Task: estimate the r²SCAN result for Sr₃Ag₂Fe₂O₅Se₂ [No. 139].
Answer: vibrational free energy (298 K) -8 meV/atom

Q: What does r²SCAN give for Zn₄MnS₅ [No. 156]?
A: The vibrational free energy (298 K) is -6 meV/atom.

Q: What does r2SCAN+rVV10 give for MnRuSe2 [P-4m2]?
A: The vibrational free energy (200 K) is 8 meV/atom.

Task: estimate the r2SCAN+rVV10 result for ordered In₀.₂Ga₀.₈Sb [No. 160].
Answer: vibrational free energy (200 K) -5 meV/atom

Q: What does r2SCAN+rVV10 give for Al₃AsSe₃ [No. 8]?
A: The vibrational free energy (298 K) is -6 meV/atom.

Q: What does r2SCAN+rVV10 give for AgAl₃As₂Te₂ [No. 115]?
A: The vibrational free energy (200 K) is 9 meV/atom.

Task: estimate the r2SCAN+rVV10 result for AgOCN (silver cyanate) [No. 11].
Answer: vibrational free energy (50 K) 91 meV/atom, vibrational free energy (100 K) 86 meV/atom, vibrational free energy (200 K) 68 meV/atom, vibrational free energy (298 K) 42 meV/atom, vibrational free energy (600 K) -72 meV/atom and vibrational free energy (1000 K) -273 meV/atom

Task: estimate the r2SCAN+rVV10 result for MnPS₃ (manganese phosphorus trisulfide) [No. 12].
Answer: vibrational free energy (298 K) 9 meV/atom

Q: What does r²SCAN give for La₂Ti₂O₅Se₂ [No. 12]?
A: The vibrational free energy (50 K) is 51 meV/atom, the vibrational free energy (100 K) is 49 meV/atom, the vibrational free energy (200 K) is 36 meV/atom, the vibrational free energy (298 K) is 15 meV/atom, the vibrational free energy (600 K) is -91 meV/atom and the vibrational free energy (1000 K) is -287 meV/atom.

Task: estimate the r²SCAN result for Mo3Co3C [Fd-3m].
Answer: vibrational free energy (298 K) 2 meV/atom

Q: What does r²SCAN give for Li2ZnGeS4 [Pc]?
A: The vibrational free energy (298 K) is 9 meV/atom.

Task: estimate the r²SCAN result for ZnMnS₂ [No. 156].
Answer: vibrational free energy (298 K) -8 meV/atom

Task: estimate the r2SCAN+rVV10 result for SnN₂S₂ [No. 12].
Answer: vibrational free energy (298 K) 0.0 meV/atom

Q: What does r2SCAN+rVV10 give for ZnSiP [No. 8]?
A: The vibrational free energy (298 K) is 6 meV/atom.

Q: What does r²SCAN give for MnAl₂Se₂S₂ [No. 5]?
A: The vibrational free energy (298 K) is -2 meV/atom.

Task: estimate the r2SCAN+U+rVV10 result for NH₄VO(PO₄)·H₂O [No. 4].
Answer: vibrational free energy (1000 K) -5 meV/atom

Task: estimate the r²SCAN result for CaNbF₆ [No. 2].
Answer: vibrational free energy (298 K) -3 meV/atom

Q: What does r²SCAN give for Ti3NbC4 [Cmmm]?
A: The vibrational free energy (600 K) is -3 meV/atom.

Q: What does r2SCAN+rVV10 give for TlGdSe2 [R-3m]?
A: The vibrational free energy (100 K) is 9 meV/atom.

Q: What does r2SCAN+U give for MnV(PO4)2F2 [P-1]?
A: The vibrational free energy (600 K) is -6 meV/atom.